amorphous InGaZnO4 with a low mass density of 4.75 g cm⁻³, Zn atom (neighbours O at 1.90, 1.94, 1.95 and 2.25 Å; nearest metal Ga at 3.06 Å; 2.4 Å from the defect) at interstitial H (charge +1; as a hydroxyl; nearest metals Zn at 2.4 Å, Zn at 2.4 Å, Ga at 2.7 Å, In at 2.9 Å and Zn at 3.4 Å) by r2SCAN ΔSCF (remark: not checked against measurements; a learned potential made the glass; without the cell's charged background, about 0.2 eV higher per unit of positive charge) => core-level Zn 2p binding-energy shift (relative to its element's mean in the defect-free film) 0.20 eV
SiO2(101) (α-cristobalite, single SiOH: 4.9 nm⁻²), C atom (in a molecule with no bond to the surface; bonded to H and 2 O) of intact adsorbed HCOOH, coverage 0.61 per nm² by PBEsol ΔSCF on r2SCAN+rVV10 geometries (remark: not checked against measurements; less sure, as electrons probably drifted into a level that the hole pulls down) => core-level C 1s binding-energy shift (relative to C bonded to H and 2 O in gaseous HCOOH) -0.26 eV
the reaction HCOOH* → HCOO* + H* on Mo(110) precovered with 5.3 Br per nm², 1.12 nm² cell by optB88-vdW//rev-vdW-DF2 (remark: the same calculation in rev-vdW-DF2 missed its lab check on clean surfaces' barriers; the layer rearranges into a higher form than its reference, and a lower one may exist; any barrier to entering the layer is left out) => energy of the transition state relative to the gas-phase reactant -0.58 eV
0.25 ML O(hcp)-(2×2)/Ru(0001) + 7.9 Cl(ads) per nm², 1.01 nm² cell by r2SCAN+rVV10 (remark: this method missed its lab check on level shifts) => work function 6.11 eV, change in work function from the unmodified surface 0.82 eV
HfO2(-111) (monoclinic, clean surface), ordered monolayer of the amine C12H27N (R-NH2 → RNH2*, R = dodecyl), 4.58 molecules per nm², 2 per cell by rev-vdW-DF2 (remark: not checked against measurements) => reaction energy per molecule (from the uncoated surface and the gas, negative if favourable) -1.92 eV, reaction energy per area (from the uncoated surface and the gas, negative if favourable) -8.8 eV/nm²
amorphous In-Ga-Zn oxide (In:Ga:Zn = 1:3:2), In atom (bonded to 5 O at 2.00 to 2.24 Å), defect-free, quenched sample 2 by r2SCAN with semicore states (remark: such values missed their lab check, which had only other elements; a learned potential made the glass) => quadrupole coupling C_Q of ¹¹⁵In -270 MHz